Simulation summary

We ran r2SCAN on a neutral missing Y atom (V_Y) in Y₄Ni₄Ga (space group C2/m, no. 12) and found that its M_tot(with vacancy) − M_tot(pristine) is 0.00 μ_B.
We ran r2SCAN on CuIn₁₂V₃O₂₈ (space group Imm2, no. 44) and found that its volume is 11.8 A^3/atom.
When Ba2InRuO6 (space group P-3m1) is calculated with r2SCAN, the calculated E_g^dir is 1.36 eV.
When α-germanium(II) selenide (space group Pnma, no. 62) is calculated with optB86b-vdW, the magnetic moment is 0.00 μ_B/atom.
We ran rev-vdW-DF2 on Ga₇SbSe₂₀ (space group Cm, no. 8) and found that its mass per unit volume is 5.04 g cm⁻³ and its E_compound − E_competing phases is 48 meV per atom.
When RbBa₄Sb₃O (space group I4/mcm, no. 140) is calculated with G0W0@r2SCAN (with r2SCAN's spin-orbit coupling added), the calculated E_g^dir (G0W0+SOC) is 2.03 eV and the smallest vertical gap minus band gap by single-shot GW including spin-orbit effects is 0.09 eV.
We ran r2SCAN on PdHg (210) (space group P2₁3, no. 198) and found that its work function Φ is 4.56 eV.
We ran r2SCAN+rVV10 on Co₂Nb₄S₁₃ (space group C2/m, no. 12) and found that its volume is 19.0 A^3/atom.
We ran r2SCAN on Gd₃SbO₇ (space group Cmcm, no. 63) (face: (0 1 1), rich: Sb) and found that its (011) surface energy γ for the lowest-energy termination at the antimony-rich limit is 1.00 J/m^2.
When Ca₂Mn₃O₈ (311̄) (space group C2/m, no. 12) is calculated with band alignment (HSE06, as a correction to r2SCAN), the HSE06 conduction band offset relative to InP is 0.38 eV, the HSE06 valence band offset (hole barrier) from InP is 1.76 eV and the HSE06 barrier min(Φ_e, Φ_h) for injection from InP at the most stable surface is 0.38 eV.
When Ca₃SiO₄Cl₂ (space group P2₁/c, no. 14) is calculated with r2SCAN, the electronic contribution to the dielectric constant from r2SCAN is 2.85.
When the (120) surface of Cu8Ga7SbO16 (space group C2/m) is calculated with r2SCAN, the ionization energy is 4.84 eV.
When W7Mo (space group Im-3m) is calculated with PBEsol, the mass per unit volume is 18.34 g cm⁻³, the E_compound − E_competing phases is 8 meV per atom and the DOS at the Fermi level is 0.43 per eV per atom.
We ran r2SCAN on Hg₃TeS₂ (space group C2, no. 5) and found that its mass per unit volume is 7.71 g cm⁻³, its E_compound − E_competing phases is 30 meV per atom and its cohesive energy of the solid is 1.78 eV per atom.
When Ti7V16WO32 (space group I-42m) is calculated with r2SCAN+U, the volume is 11.1 A^3/atom.
We ran r2SCAN on Mo₄N₃ (110) (space group Imm2, no. 44) and found that its surface formation energy is 2.53 J/m^2.